First-principles data

r2SCAN meta-GGA predicts that Ti2Co2Ga [Immm, orthorhombic] has an electronic DOS at the Fermi energy of 0.58 per eV per atom.
r²SCAN+rVV10 predicts that Y3Bi2As [I4/mmm, tetragonal] has an electronic DOS at the Fermi energy of 0.12 per eV per atom.
r2SCAN meta-GGA predicts that Y3MgN [Pm-3m, cubic] has an electronic DOS at the Fermi energy of 0.78 per eV per atom.
r2SCAN meta-GGA gives TiMn3Ir2Al2 [P-4m2] an electronic DOS at the Fermi energy of 0.50 per eV per atom.